Computed values

PET-OMat-S (machine-learned potential) gives AlInN2 (space group P3m1, no. 156) (-2% biaxial strain in the (11-20) plane) a volume of 12.9 Å3/atom.
PBEsol gives CdHgSTe (space group P3m1, no. 156) a volume of 29.6 Å3/atom.
MS2 gives In3Ni2 (space group P-3m1, no. 164) a D(E) averaged from about 0.2 eV below to about 0.2 eV above EF of 0.331 states/eV per atom.
PBEsol predicts that a nanosheet of CoBr2 (+1.6% uniaxial strain along a shortest lattice vector) has a D(E) averaged from about 0.2 eV below to about 0.2 eV above EF of 1.579 states/eV per atom, a spin polarization around the Fermi energy of -90.35 %, a highest spin moment of any atom of 2.364 Bohr magnetons, a total energy per atom referenced to zero strain of 0.306 meV/atom and an in-plane uniaxial stress (+ tensile, − compressive) of 0.368 N/m.
PBEsol gives GeSn5N8 (space group F-43m, no. 216) a volume of 12.7 Å3/atom.
r2SCAN gives HgIr4Mn2Ge (space group R-3m, no. 166) a D(E) averaged from about 0.2 eV below to about 0.2 eV above EF of 0.495 states/eV per atom, a spin polarization around the Fermi energy of 71.88 % and a highest spin moment of any atom of 3.738 Bohr magnetons.
r2SCAN+rVV10 predicts that Ga3In5Se5S3 (space group Pm, no. 6) has a me* of 0.16 m0.
PBE predicts that Nb2TaHf3C6 (space group P-3m1, no. 164) (+1.2% biaxial strain in the (11-20) plane) has an εzz (z normal to the (11-20) plane) of -0.598 %.